Computed values

We ran HSE06 hybrid DFT on P on Si's site with added H near the interface of SiO2 on the polar faces of 4H-SiC (3.2 Å into the 4H-SiC from interface 1, the Si face, (0001), of 4H-SiC against SiO2) (remark: one site in one model; the passivant doesn't stay bonded at the defect; not checked against measurements) and found that its energy gained by moving H from an interstitial site 7.0 Å into 4H-SiC to the bound site, E$_{F}$ at the valence-band edge of 4H-SiC is -0.31 eV.